DFT results

TiNbSi2 (Immm), -2.4% uniaxial strain along [010] by optB88-vdW => density of electronic states g(E) within roughly 0.2 eV on either side of the Fermi level 0.534 states/eV per atom, average band velocity magnitude at EF 5.101 10⁵ m/s
VCuNaN2 (P-4m2, no. 115) by r2SCAN => density of electronic states g(E) within roughly 0.2 eV on either side of the Fermi level 0.229 states/eV per atom, spin polarisation in the vicinity of the Fermi level 90.69 %, max. atomic spin moment ms 1.119 Bohr magnetons
bcc iron (Im-3m, no. 229) by revPBE => density of electronic states g(E) within roughly 0.2 eV on either side of the Fermi level 0.991 states/eV per atom, average band velocity magnitude at EF 3.749 10⁵ m/s, spin polarisation in the vicinity of the Fermi level 38.45 %, max. atomic spin moment ms 2.320 Bohr magnetons; vs lab value: ordered moment = 2.22 μB (bcc, for Fe, polarised neutron diffraction)
PtHfGe (P-62m, no. 189), at p = 2 GPa by PBE => density of electronic states g(E) within roughly 0.2 eV on either side of the Fermi level 0.332 states/eV per atom
NbTiSr2O6 (Fm-3m, no. 225), uniaxially strained by +1.5% along [110] by PBEsol => density of electronic states g(E) within roughly 0.2 eV on either side of the Fermi level 0.206 states/eV per atom, total energy per atom referenced to zero strain 2.045 meV per atom, uniaxial stress (tension positive) 3.606 GPa
ZrVS4 (P-6m2), -0.5% biaxial strain in the (0001) plane by r2SCAN => density of electronic states g(E) within roughly 0.2 eV on either side of the Fermi level 0.156 states/eV per atom, spin polarisation in the vicinity of the Fermi level 23.42 %, max. atomic spin moment ms 1.020 Bohr magnetons
TlAg (P4/mmm, no. 123) by PBE => density of electronic states g(E) within roughly 0.2 eV on either side of the Fermi level 0.345 states/eV per atom, Hill-averaged shear modulus GH 3.70 GPa, Hill Young's modulus EH 10.76 GPa, elastic tensor component C11 43.77 GPa, elastic tensor component C12 35.92 GPa, elastic tensor component C13 40.58 GPa
Mo2SnTe6 (P-3m1, no. 164) by r2SCAN+rVV10 (remark: doubtful: the average over energy may be far from the value at the Fermi level itself, and can even change the other way) => density of electronic states g(E) within roughly 0.2 eV on either side of the Fermi level 0.588 states/eV per atom